Task: estimate the PW91 result for ditantalum pentoxide in Pbam (remark: doubtful: it includes the strain energy of another functional's geometry).
Answer: energy relative to the I4/mmm phase -54.16 meV atom⁻¹

Task: estimate the MACE-MPA-0 (machine-learned potential) result for silicon(IV) oxide in I41/amd.
Answer: energy relative to the I4/mmm phase 256.3 meV atom⁻¹

Q: What does DFT (r2SCAN) give for diniobium pentoxide in P2/m?
A: The energy relative to the I4/mmm phase is -137.4 meV atom⁻¹.

Q: What does DFT (r2SCAN) give for Cu in Cmcm (remark: doubtful: it includes the strain energy of another functional's geometry)?
A: The energy relative to the I4/mmm phase is 113.9 meV atom⁻¹.